| Formula | Space group | Functional | Remark | ΔE relative to Pbcn [meV/atom] |
|---|---|---|---|---|
| MgNb2O6 | #14 | AM05 | doubtful: it includes the strain energy of another functional's geometry | 69.48 |